Simulation summary

## Sr2Pd12Si7 (P-6)
r2SCAN results
colour CIELAB (L*): 78
colour CIELAB (a*): 3
colour CIELAB (b*): 6
colour CIELAB (C*): 6

## monoclinic Ca3Al2Ge2 (#12)
r2SCAN results
formation energy: -0.52 eV/atom

## C11H12ClNO4 (P-1)
r²SCAN+rVV10 results
quadrupole coupling size (Cl): 7.36 MHz
highest NQR line (Cl): 4.20 MHz

## monoclinic Ba2GeF8 (#12)
r2SCAN results
electrons per atom (filled shells, F 2p): 5.7
band centre from the valence band top (filled shells, F 2p): -1.56 eV

## tetragonal Pd12Sn3Ge (#123)
r2SCAN results
electrons per atom (filled shells, Pd 4d): 9.3
band centre from the Fermi level (filled shells, Pd 4d): -2.69 eV
electrons per atom (filled shells, Sn 5s): 1.4
band centre from the Fermi level (filled shells, Sn 5s): -7.43 eV
electrons per atom (filled shells, Sn 5p): 2.4
band centre from the Fermi level (filled shells, Sn 5p): -4.19 eV

## MgZrO3 (R3c)
r2SCAN results
elastic constant (C11): 300 GPa
elastic constant (C12): 126 GPa
elastic constant (C13): 93.0 GPa
elastic constant (C33): 244 GPa
elastic constant (C44): 91.6 GPa
elastic constant (C14): 6.1 GPa

## orthorhombic Y3Ni3Cu (#63)
r2SCAN results
absorption of a small sphere in water (400 to 700 nm): 16 μm²/μm³
absorption of a small sphere in water (700 to 1350 nm): 5.2 μm²/μm³

## orthorhombic Cu3Zn3Ga (#65)
r2SCAN results
volume: 13.5 Å³/atom

## hexagonal Fe2Ge (#189)
r2SCAN results
permittivity at 633 nm (ε1): -6.7
permittivity at 633 nm (ε2): 24

## tetragonal Ta2Ir2GaSb (#122)
r2SCAN results
mean electron effective mass: 0.35 m_e

## D023-ZrGa3
r2SCAN results
resistivity times mean free path along worst axis: 31.6 ×10⁻¹⁶ Ω m²

## hexagonal Ta4GaAlB2 (#187)
r2SCAN results
resistivity times mean free path along worst axis: 24.3 ×10⁻¹⁶ Ω m²